Calculated properties

crystal, space group, case, method, Pt–S nearest-neighbour bond length for charge +2 [angstrom], Pt–S nearest-neighbour bond length for charge 0 [angstrom]
ordered GeSe₀.₇₅S₀.₂₅, P1̄, "Pt interstitial, atomically ordered alloy", hybrid DFT (HSE06), 2.37, 2.28